Mo₂NaO₄ [Pm]
functional: GGA-PBEsol
density: 5.57 g/cm³
states at Fermi level: 0.08 per eV per atom

RuLiCs₂Br₆ [P3̄m1]
functional: r2SCAN+rVV10
density: 4.69 g/cm³
energy above competing phases: -11 meV/atom
cohesive energy: 3.26 eV/atom